Computed values

LAK predicts that Be4B in #129 (after r2SCAN structural relaxation) has a product ρλ of resistivity and mean free path (constant mean free path, along a) of 11.5 ×10⁻¹⁶ Ω m², a product ρλ of resistivity and mean free path (constant mean free path, along c) of 26.2 ×10⁻¹⁶ Ω m² and a product ρλ of resistivity and mean free path (constant mean free path, from the conductivity's mean over directions) of 14.1 ×10⁻¹⁶ Ω m².
ωB97M-V/SMD//B3LYP-D4 gives the aqueous cleavage of the Si-C bond of SiF3-CH3 (a cluster model of a low-k organosilicate) by F⁻ (no further explicit waters, etchant at 1 mol/L, associative path) (remark: this method missed its lab check; rough, as its top isn't a saddle; B3LYP-D4 and ωB97M-V disagree, so the saddle may be misplaced; with so few waters the separated reactants lie too high, so the etchant seems too reactive) a Gibbs energy barrier at 25 °C (largest rise from the reactants or any minimum reached first) of 245.3 kJ/mol, a log10 of the Eyring rate per bond in s⁻¹ (25 °C, 1 mol/L of etchant) of -30.2 and a log10 of the second-order Eyring rate constant per bond in L mol⁻¹ s⁻¹ (25 °C, dilute limit) of -15.5.
ωB97M-V//ωB97X-D3(BJ) gives the Mo(CO)3(OH2) + CO⁺ product channel in the gas-phase dissociation of Mo(CO)4(OH2)⁺ (remark: not checked against measurements; far from the other functionals) a dissociation energy at 0 K of 8.54 eV.
rev-vdW-DF2//r²SCAN+rVV10 gives the reaction [C2H3O2]* + Ru(C6H6)(chd) → [C2H3O2]Ru(C6H6)* + chd (Ru(C6H6)(chd) = (benzene)(1,3-cyclohexadiene)ruthenium) at a full inhibitor layer of acetic acid (bound by AcOH → C2H3O2* + ½ H2; 7.6 per nm²) on bare Ru(0001) (1.57 nm² cell) (remark: not checked against measurements) a reaction energy (from the separated reactants to the separated products) of 3.00 eV.
HSE06 on r²SCAN geometries gives a Ga atom (neighbours O at 1.86, 1.87, 1.91 and 2.01 Å; nearest metal Zn at 2.91 Å; 5.91 Å from the defect) at an O vacancy holding one H (charge 0; as H on metal; the missing O was bonded to 2 Ga and 1 Zn; nearest metals Ga at 1.8 Å, Zn at 2.0 Å, Ga at 2.9 Å, Zn at 3.0 Å and Zn at 3.1 Å) in amorphous oxide of Ga and Zn in the atomic ratio 1:1 (remark: not checked against measurements; a learned potential made the glass; this method's Ga and In couplings were 30 to 70% too small in two measured radicals; the isotropic part lacks core polarization; this form is never the stable one in HSE06) an isotropic ⁶⁹Ga hyperfine coupling of 51.8 MHz, a principal ⁶⁹Ga hyperfine value (smallest in size) of 49.4 MHz, a principal ⁶⁹Ga hyperfine value (middle in size) of 49.4 MHz and a principal ⁶⁹Ga hyperfine value (largest in size) of 56.6 MHz.
RPBE on rescaled rev-vdW-DF2 geometries predicts that Ni in place of one Ti atom 1.3 Å below the Al-terminated γ-TiAl(110) surface (indices of the four-atom cell) (remark: the same calculation in rev-vdW-DF2 missed its lab check on pure metals) has a substitution energy (Ni taken from ferromagnetic solid Ni, Ti returned to solid Ti) of 0.12 eV and a segregation energy (from the like site 4.2 Å deep, negative if this site is favored) of -0.07 eV.
CCSD(T)//PBE0-D3(BJ) predicts that the gas-phase reaction Al(CF3)3 → Al(CF3)2 + CF3 (remark: not checked against measurements) has a bond dissociation enthalpy at 298 K of 311.9 kJ/mol.
optB88-vdW//rev-vdW-DF2 gives adsorbed Ni(CH2CHCH2)2 on Al/Ni-terminated NiAl(110) (remark: the same calculation in rev-vdW-DF2 missed its lab check) an adsorption energy (negative if bound) of -0.99 eV and a formation energy (against Ni(s), CH4(g) and H2(g)) of 6.27 eV.